Calculated properties

MgPt2Al intermetallic (Fm-3m, cubic), (331) facet by r2SCAN meta-GGA → surface energy 1.29 J/m^2